Simulation summary

## amorphous InGaZnO4 (cooled at 3 K/ps), O atom (bonded to 2 In and 1 Ga; 3.03 Å from the defect) at an O vacancy (charge 0; the missing O was bonded to 1 In and 2 Ga; nearest metals Ga at 1.5 Å, Ga at 1.7 Å, In at 2.4 Å, In at 3.2 Å and Ga at 3.6 Å)
r2SCAN results
remark: not checked against measurements; a learned potential made the glass; with the core hole its sign may differ
initial-state O 1s core-level binding energy shift relative to the O average in the defect-free film: -0.58 eV
O 1s binding energy shift without final-state effects, relative to the same atom in the absence of the defect: -0.14 eV